crystal, space group, system, method, result, lab value
Ta5WN6, P-6, -, DFT-r2SCAN, density 14.40 g/cm³; mean distance to the nearest neighbour 2.075 Å; lattice constant a 5.191 Å; lattice constant c 5.797 Å; mean distance from the W site to its 6 nearest neighbours 2.146 Å, -
ZnAl2O4 spinel, Fd-3m, -3% biaxial strain in the (110) plane, r2SCAN+D3(BJ)-ATM, static dielectric constant 8, "unstrained ZnAl2O4 (spinel, Fd-3m): static permittivity 8.5 (ceramic, at microwave frequency)"
Sc4GaN5, Immm, -, optB88-vdW, electron effective mass 0.30 m_e, -
tetragonal Ga3Co4Ge, P4/mmm, -, DFT-PBEsol, density of states within about 0.2 eV of the Fermi level 0.544 states/eV per atom; spin polarisation near the Fermi level 33.10 %; largest spin moment on one atom 0.579 μB, -